DFT results

DFT-r2SCAN gives a substitutional N impurity at the O site next to a substitutional Y impurity at the Zr site in HZO in Pc (polar orthorhombic phase, alternating Hf and Zr (001) planes, +2 charge state, 3-fold coordinated O site, C1 symmetry) (remark: the structure may be metastable in r2SCAN) an average N–O bond length over 2 bonds to the defect N of 1.470 angstrom and a net spin magnetic moment of 0 μ_B.